La3Cu4Si4 (space group Immm) by r2SCAN meta-GGA -> average volume per atom 19.1 A^3/atom
cubic scandium gallium oxide (Sc6Ga2O) (space group No. 225) by r2SCAN meta-GGA -> average volume per atom 18.6 A^3/atom